Simulation summary

crystal & symmetry & case & functional & remark & result \\
\hline
a-In–Ga–Zn–O with cation ratio In:Ga:Zn = 3:1:2 & - & O atom (neighbours Zn at 1.99 Å (which has 4 O), In at 2.10 Å (4 O), In at 2.13 Å (6 O), In at 2.54 Å (7 O); 3.53 Å from the defect) at an O vacancy (charge +1; the missing O was bonded to 3 In and 1 Ga; nearest metals In at 2.0 Å, In at 2.2 Å, In at 2.3 Å, Ga at 2.9 Å and Zn at 3.2 Å) & DFT-r2SCAN & a learned potential made the glass; this form is never the stable one in HSE06 & s contribution to the local spin moment in the PAW sphere 0.005 electrons; α minus β p-electron population in the atom's PAW sphere 0.076 electrons \\
isolated system of one neutral rubidium atom and one neutral cadmium atom & - & classical trajectories on the repulsive branch of the lowest potential curve found, at the stated c.m. energy & scalar-relativistic LDA & not checked against measurements & MTCS at 100 eV 4.97 Å²; MTCS at 300 eV 3.11 Å²; MTCS at 1000 eV 1.76 Å²; MTCS at 3000 eV 0.921 Å² \\
gas-phase dissociative electron attachment e⁻ + InMe(OiPr) → In(OiPr) + CH3⁻ & - & - & PBE0-D3(BJ)//ωB97X-D3(BJ) & not checked against measurements & thermochemical threshold at 0 K 0.76 eV \\
ZrSi & Cmcm & vacant Si site (VSi) & r2SCAN + dilute-defect thermodynamics with r2SCAN vibrations & this method missed its lab check on diffusion in compounds & log10 of the equilibrium defect concentration per lattice site at 400 °C in the stoichiometric crystal -16.5; log10 of the equilibrium defect concentration per lattice site at 400 °C with 0.2 at.% excess Si -26.5; log10 of the equilibrium defect concentration per lattice site at 400 °C with 0.2 at.% excess Zr -2.4 \\
amorphous SiO2 with 4.1 OH per nm² & - & RuO4 adsorbed on a full inhibitor layer of pivalic acid (bound by tBuCOOH + OH* → C5H9O2* + H2O; 2.8 per nm²), less one molecule per cell,, 1.45 nm² cell & optB88-vdW//r2SCAN+rVV10 & not checked against measurements; one patch of a glass that a learned potential made; the slab has a lower form & molecular ΔE$_{ads}$ (negative for binding) -0.66 eV \\
cleavage of the Si–O bond by HF in water for the Si(OSiH$_3$)(OH)$_2$-OSiH$_3$ cluster model of SiO$_2$ & - & associative attack at 1 molar etchant, with 2 more water molecules included explicitly & r2SCAN-D4/SMD//B3LYP-D4 & this method missed its lab check & complexation free energy at 25 °C (reactant complex minus separated reactants) 16.5 kJ mol⁻¹; ΔG(separated reactants → TS1) for Si-F formation with 2 H transfers at 25 °C 55.2 kJ mol⁻¹; G$_{rel}$ of the 1st intermediate (adduct, T = 25 °C, referenced to separated reactants) 38.2 kJ mol⁻¹; Gibbs energy ΔG of the 2nd intermediate (addition complex) relative to the infinitely separated reactants at 25 °C 37.2 kJ mol⁻¹; free energy of the third transition state (Si-O bond breaking) with respect to the isolated reactants at 25 °C 41.4 kJ mol⁻¹; ΔG of the product complex vs. separated reactants (25 °C) 9.0 kJ mol⁻¹ \\
isolated system of one neutral lutetium atom and one neutral gold atom & - & most stable electronic state found within the spin-unrestricted approach & scalar-relativistic ωB97M-V & unlike r2SCAN's & N↑ − N↓ at 0.45 Å separation 0.00; N↑ − N↓ at 0.6 Å separation 2; N↑ − N↓ at 1.5 Å separation 0.00 \\
the gas-phase dissociation InMe2(hfac) → InMe(hfac) + CH3 & - & hfac: hexafluoroacetylacetonato & r2SCAN-D4//ωB97X-D3(BJ) & not checked against measurements & bond strength (BDE, 0 K) 2.53 eV \\
benzene adsorbed on amorphous Al2O3 with 7.2 OH per nm² & - & coverage 0.90 × 10¹⁴ cm⁻², molecular state & r2SCAN+rVV10 & one small patch, and a learned potential made the glass; the surface is metastable, as it has a lower form & net Bader charge of the adsorbate 0.03 e; adsorption-induced vacuum level shift -0.08 eV \\
cyclo-CH(O)CHCHCHCH_ads at the Rh(211) surface & - & - & rev-vdW-DF2 & - & net Bader charge of the adsorbate -0.48 e; Δφ on adsorption at 1.07 nm² per adsorbate -0.55 eV; highest harmonic vibrational frequency of the adsorbate 3099 cm⁻¹ \\
Al single atom on pristine 1T-phase HfS$_2$ monolayer, free-standing & - & at the energy maximum along the penetration reaction coordinate & r2SCAN+rVV10 & - & atom-to-midplane distance of the sheet 0.00 angstrom; Q$_B$(Al) 2.29 e; minimum Al–S distance 2.19 angstrom; minimum Al–Hf distance 2.55 angstrom; sheet deformation energy 6.85 eV \\
dissociation of SiH$_2$N(C(CH$_3$)(NCH(CH$_3$)$_2$))(CH(CH$_3$)$_2$)* into SiHN(C(CH$_3$)(NCH(CH$_3$)$_2$))(CH(CH$_3$)$_2$)* and H* on the Co(0001) surface & - & - & RPBE//rev-vdW-DF2 & not checked against measurements & ΔE$_r$ (each adsorbed species calculated separately) -0.62 eV \\
interstitial H in amorphous InGaZnO4 & - & 168-atom sample no. 3 & DD-PBE0 & a learned potential made the glass; the activation energy is too high, to judge by measurements & long-range diffusion barrier relative to the most stable site, q = +1 1.71 eV \\
(O$_2$)_i in a-GaZnO (Ga:Zn = 1:5) & - & charge 0, as a triplet O2 molecule, with O bonded to Zn at 2.40 Å, and O bonded to no metal & DFT-r2SCAN & a learned potential made the glass & interatomic distance in the O–O bond 1.219 angstrom; highest local vibrational mode frequency of the defect (harmonic, frozen host) 1467 cm⁻¹; mean atoms-in-molecules (AIM) charge of that oxygen -0.09 e \\
Pt & Fm$\bar{3}$m & - & r2SCAN on rescaled PBEsol geometries & not checked against measurements & ballistic conductance per cross-sectional area of the bulk crystal for [1$\bar{2}$1] transport at 300 K 2.06 ×10¹⁵ S/m² \\
dipolar dissociation (DD) channel e⁻ + ClOF → O⁻ + [ClF]⁺ + e⁻ (gas phase) & - & - & ωB97M-V//ωB97X-D3(BJ) & not checked against measurements & thermochemical threshold at 0 K 12.71 eV \\
amorphous TiO$_2$ (4.1 OH/nm²) after the reaction Ru(dmbd)(CO)$_3$ → Ru(dmbd)(CO)$_2$* + CO & - & reaction Ru(dmbd)(CO)2* + H2 → RuH(CO)2(dmbd·H)* (and then RuC8H12O2 leaves to the gas), 1.46 nm² of surface per supercell & r2SCAN+rVV10 & one patch of a glass that a learned potential made & product-state length of the newly formed H–C bond 1.15 angstrom; product-state length of the newly formed Ru–H bond 1.62 angstrom \\
gas-phase dissociation TaCl2(OMe)⁻ → TaCl(OMe)⁻ + Cl & - & - & ωB97M-V//ωB97X-D3(BJ) & not checked against measurements; a ground state's spin is unsure & dissociation energy at 0 K 4.62 eV \\
gas-phase dissociation MoO2MeCl → MoO2Me + Cl & - & - & B2GP-PLYP-D3(BJ)//ωB97X-D3(BJ) & not checked against measurements & bond strength (BDE, 0 K) 4.65 eV \\
AlHf$_2$ & I4/mcm & r2SCAN-relaxed structure & r2SCAN + SOC + Boltzmann transport with a constant mean free path & not checked against measurements & Δρ$_⊥$/ρ$_0$ (orbital, averaged over three axes, Bλ = 100 T·nm) 1.9 %; Δρ$_⊥$/ρ$_0$ (orbital, averaged over three axes, Bλ = 1000 T·nm) 42 %; orbital contribution to the longitudinal magnetoresistance at Bλ = 100 T nm, averaged over x, y and z 0.91 %; orbital contribution to the longitudinal magnetoresistance at Bλ = 1000 T nm, averaged over x, y and z 17 % \\
BH adsorbed on Ru(0001) & - & slab area 1.02 × 10⁻¹⁴ cm² per cell & rev-vdW-DF2 & lies above a mixture of thinner and denser layers in rev-vdW-DF2 & surface work function at 3.9 adsorbates/nm² 5.03 eV; q$_{Bader}$ per adsorbate (average, 3.9 nm⁻²) -0.07 e; surface work function at 9.8 adsorbates/nm² 5.57 eV; q$_{Bader}$ per adsorbate (average, 9.8 nm⁻²) -0.06 e \\
Cu & Fm$\bar{3}$m & P interstitial defect (P$_{i}$) & r2SCAN + defect scattering theory & a host atom left its site as it relaxed & Δρ$_0$/c in the dilute limit 9.39 μΩ cm per at.% \\
the gas-phase dissociation ZnH(OSiMe3)⁻ → Zn(OSiMe3) + H⁻ & - & - & ωB97M-V//ωB97X-D3(BJ) & not checked against measurements & dissociation energy at 0 K 2.78 eV \\
an interstitial N2 molecule in amorphous In-Ga-Zn oxide (In:Ga:Zn = 2:1:3) & - & Fermi level at the conduction band minimum, against N2 gas & DFT-r2SCAN & a learned potential made the glass; not checked against measurements; without dispersion & standard deviation σ of ΔE$_f$(q = 0) over sites adjoining voids 0.58 eV \\
gas-phase ion-pair formation e⁻ + SiMe2(OSiH3) → SiMe(OSiH3)⁺ + CH3⁻ + e⁻ & - & - & PBE0-D3(BJ)//ωB97X-D3(BJ) & not checked against measurements & thermochemical threshold at 0 K 10.28 eV \\
tin at the coincidence-lattice interface of copper (111) with the (0001) face of β-phase Si$_3$N$_4$ & - & most compressed Cu site substituted (one solute per 0.50 nm²), 9:1 commensurate cells, misorientation 0°, Si$_3$N$_4$ strains -0.3% and -0.3% & DFT-r2SCAN & not checked against measurements; an idealized interface, with no sites tried inside the Si3N4 & solute segregation energy, referenced to a substitutional site in bulk Cu (negative values favour segregation) 0.03 eV \\
SnO2 (P42/mnm) with Cl on 2.08% of the O sites (1.1×10²¹ cm⁻³) & - & periodic array of neutral dopants, at the undoped r2SCAN lattice, site symmetry mm2, no spin-orbit coupling & DFT-r2SCAN & the same calculation in HSE06 missed its lab check; another form is close in energy, and other methods may prefer it & calculated ΔE$_g$ on doping (host-like band edges) 0.004 eV \\
gaseous Ti(NEt2) & - & name: (diethylamido)titanium & B2GP-PLYP-D3(BJ)//ωB97X-D3(BJ) & the doublet is spin-contaminated, so the true gap may differ much; a ground state's spin is unsure; an electronic state is unsure & E$_{el}$(doublet) − E$_{el}$(quartet) 0.31 eV \\
β-Si3N4 & P63/m & Fe on Si's site, charge +1, spin 5/2, about Cs symmetry, nucleus: N with 2 Si at 1.70 to 1.72 Å and 1 Fe at 1.84 Å, 1.84 Å from the atom with the most spin, mean of 2 alike & DFT-HSE06 & a state with opposed spins is lower; not HSE06's ground state & smallest-magnitude principal value of the ¹⁴N hyperfine tensor 1.52 MHz; ¹⁴N principal hyperfine coupling constant (middle by magnitude) 2.01 MHz; A(¹⁴N) principal value (largest in magnitude) 5.30 MHz; core-polarization contribution to the ¹⁴N isotropic hyperfine coupling constant -1.20 MHz \\
otherwise hydrogen-covered 4H-SiC(11$\bar{2}$0) & - & reaction PH3(g) → PH2* + H* (dissociative adsorption; PH2 goes to the Si atom and H to the C atom) at two bonded surface atoms (bare Si and bare C), slab model with a 1.07 nm² lateral cell & r2SCAN+rVV10 & - & ΔZPE‡ (transition state minus adsorbed state) -0.10 eV; ΔE$_{ZPE}$ of the TS with respect to the separated reactants 0.00 eV; change in zero-point energy on adsorption, before reaction 0.10 eV; change in zero-point energy from the separated reactants to the product 0.16 eV \\
the reaction CHC* → CH* + C* on Mo(110) precovered with 6.2 O per nm² & - & 1.12 nm² cell & RPBE//rev-vdW-DF2 & - & transition-state energy relative to the adsorbed reactant 1.40 eV; E$_{TS}$(covered) − E$_{TS}$(clean), both relative to the gas phase 0.88 eV \\
CH$_3$O-covered Hf/N-terminated HfN(100) & - & slab area 1.03 × 10⁻¹⁴ cm² per cell & optB88-vdW//rev-vdW-DF2 & not checked against measurements; the surface itself rearranges; the program warned about an electronic state; may be far too high, as forms that rebuild the surface were set aside & average formation energy per adsorbate at a coverage of 12.7 nm⁻², relative to gas-phase CH$_4$, H$_2$O and H$_2$ -0.06 eV \\